DFT results

PBEsol+DMFT gives the point defect Mg_Mo in WC-type molybdenum monocarbide (1 of 18 replaced) a largest lasting magnetic moment of any d shell in the paramagnetic regime of 0.075 μB and a largest instantaneous d-shell magnetic moment of 1.713 μB. PBEsol+DMFT gives Cu₄CdCaO₆ (space group #25) a largest lasting magnetic moment of any d shell in the paramagnetic regime of 0.834 μB and a largest instantaneous d-shell magnetic moment of 0.936 μB. PBEsol+DMFT predicts that Ru₂CoIr₁₂ (space group #87) has a largest lasting magnetic moment of any d shell in the paramagnetic regime of 0.520 μB, a largest instantaneous d-shell magnetic moment of 1.582 μB and a ratio of the quasiparticle effective mass to the band mass of 1.157. PBEsol+DMFT gives the (110) surface plane of PtRu (space group #129) (film thickness 3.8 Å) a largest lasting magnetic moment of any d shell in the paramagnetic regime of 0.352 μB, a largest instantaneous d-shell magnetic moment of 1.663 μB and a ratio of the quasiparticle effective mass to the band mass of 1.280. PBEsol+DMFT predicts that Ga substituting for In (site 2 of 2) in CoIn (space group P6/mmm) (1 in 18) has a largest lasting magnetic moment of any d shell in the paramagnetic regime of 0.644 μB and a largest instantaneous d-shell magnetic moment of 1.498 μB. PBEsol+DMFT predicts that the point defect S_Se (site 1 of 2) in MnSe (manganese(II) selenide) (space group #166) (1 of 12 replaced) (remark: not the ground state) has a largest lasting magnetic moment of any d shell in the paramagnetic regime of 4.212 μB and a largest instantaneous d-shell magnetic moment of 4.282 μB. PBEsol+DMFT gives TaNiO₄ (space group #109) a largest lasting magnetic moment of any d shell in the paramagnetic regime of 0.873 μB and a largest instantaneous d-shell magnetic moment of 1.401 μB. PBEsol+DMFT gives FeRuSrGe₂ (space group #119) a largest lasting magnetic moment of any d shell in the paramagnetic regime of 1.349 μB and a largest instantaneous d-shell magnetic moment of 2.096 μB. PBEsol+DMFT predicts that Cu substituting for Zr in reidite (ZrSiO4) (space group I41/a) (1 in 8) has a largest lasting magnetic moment of any d shell in the paramagnetic regime of 0.653 μB and a largest instantaneous d-shell magnetic moment of 0.930 μB. PBEsol+DMFT gives the point defect Ru_Ta in C15 Co₂Ta (1 of 8 replaced) a largest lasting magnetic moment of any d shell in the paramagnetic regime of 0.303 μB and a largest instantaneous d-shell magnetic moment of 1.517 μB. PBEsol+DMFT predicts that a (0001) film of Rh2Ni3 (about 10 Å thick ({111} on the underlying cubic axes), with Pt for the outermost Ni) has a largest lasting magnetic moment of any d shell in the paramagnetic regime of 0.203 μB, a largest instantaneous d-shell magnetic moment of 1.293 μB and a ratio of the quasiparticle effective mass to the band mass of 1.252. PBEsol+DMFT gives Pr₂CuO₄ (praseodymium cuprate) (space group #139) a largest lasting magnetic moment of any d shell in the paramagnetic regime of 0.183 μB, a largest instantaneous d-shell magnetic moment of 0.757 μB and a ratio of the quasiparticle effective mass to the band mass of 1.632. PBEsol+DMFT predicts that Ir₃Fe₁₃ (space group #123) has a largest lasting magnetic moment of any d shell in the paramagnetic regime of 2.325 μB and a largest instantaneous d-shell magnetic moment of 2.635 μB. PBEsol+DMFT predicts that the point defect V_Co⁰ (site 3 of 3) in PtCo₆Ir (space group #47) (periodic cell with 32 atoms) has a largest lasting magnetic moment of any d shell in the paramagnetic regime of 1.042 μB and a largest instantaneous d-shell magnetic moment of 1.696 μB. PBEsol+DMFT predicts that the point defect Si_C in H-phase AlTi₂C (1 of 8 replaced) has a largest lasting magnetic moment of any d shell in the paramagnetic regime of 0.077 μB and a largest instantaneous d-shell magnetic moment of 1.582 μB. PBEsol+DMFT gives the point defect Pb_Sn (8-fold site) in Sn₄Ga₂Mn₆Y (space group #191) (1 of 12 replaced) a largest lasting magnetic moment of any d shell in the paramagnetic regime of 2.399 μB and a largest instantaneous d-shell magnetic moment of 2.914 μB.